Computed values

a-InGaZnO4 functionalized with OH at 6.9 groups/nm², surface In atom (bonded to 4 O, and to 2 F of the adsorbate; 1.3 Å below the adsorbate-free surface's top heavy atom) beside intact adsorbed MoF6, areal coverage of 0.86 per square nanometer
functional: r2SCAN ΔSCF on r2SCAN+rVV10 geometries
remark: its lab check passed, but had no case like this; one small patch, and a learned potential made the glass; the surface is metastable, as it has a lower form; at best metastable, as a reacted form is lower; a bond of the surface opens
In 3d5/2 binding energy shift relative to the substrate peak: 0.74 eV
In 3d5/2 XPS shift due to initial-state effects, measured from the substrate's own peak: 0.39 eV
In 3d5/2 XPS shift due to final-state effects, measured from the substrate's own peak: 0.35 eV